First-principles data

Calculations on the reaction of Nb(CH3)3Cl2 with Si2H6 to form Nb(SiH3)(CH3)2Cl2 and SiH3CH3 in the gas phase with ωB97X-D3(BJ) yield a length of the first reactant's niobium–carbon bond undergoing reaction of 2.13 angstrom, a Mayer bond order (MBO) of the reactive Nb–C bond in the first reactant of 1.13, a first reactant's Hirshfeld charge on niobium of 0.79 e, a second-reactant Si-Si bond length for the bond that reacts of 2.33 angstrom, a Mayer bond order for the Si-Si bond of the second reactant that undergoes reaction of 0.95 and a Hirshfeld charge of the reacting Si atom in the second reactant of 0.2 e.